- a C dangling bond (backed by three Si) with added Br near the interface of SiO2 on the polar faces of 4H-SiC, 0.9 Å into the 4H-SiC from interface 2, the C face, (000-1), of 4H-SiC against SiO2: HISS (remark: one site in one model; a lower structure may be missing; its depth differs with its charge; the same calculation in HSE06 missed its lab check) transition level above valence band of 4H-SiC (+1/0) 0.02 eV